First-principles data

HSE06@PBE predicts that β-Ge3N4 (space group P63/m) (-1.2% biaxial strain in the (0001) plane) has a computed band gap of 3.81 eV.
PBEsol gives YRu3Si2 (space group P6/mmm) (-1.5% biaxial strain in the (11-20) plane) a computed band gap of 0.00 eV.
r2SCAN predicts that Pb2HfSnO6 (space group P4mm) has a computed band gap of 2.87 eV.
GLLB-SC predicts that a freestanding sheet of AgP2BiSe6 (-1.5% biaxial strain in its plane) has a computed band gap of 2.78 eV.
HSE06 predicts that beta-GaN has a computed band gap of 2.58 eV. Measurements on GaN (F-43m) find a band gap of 3.24 eV (zincblende, 300 K, direct).
rev-vdW-DF2 predicts that AsSbSe2Te (space group P2/m) (remark: doubtful: the gap is so narrow that the bands may be crossed or inverted) has a computed band gap of 0.09 eV.
LDA predicts that Cs2ClBr (space group P4/mmm) (+2.4% biaxial strain in the (001) plane) has a computed band gap of 4.66 eV.
PBE gives TiMo3Ge8 (space group Pm) (-3% uniaxial strain along [100], other dimensions held) a computed band gap of 0.00 eV.
r²SCAN+rVV10 gives WReSe4 (space group P21/m) (at 6 GPa) a computed band gap of 0.00 eV.
revPBE predicts that SiSn (space group Imm2) has a computed band gap of 0.00 eV.
PBE predicts that Zr2SiPb (space group Pmn21) (-3% uniaxial strain along [010], other dimensions held) has a computed band gap of 0.00 eV.
WC predicts that Li13Sn5 (space group P-3m1) (at 9 GPa) has a computed band gap of 0.00 eV.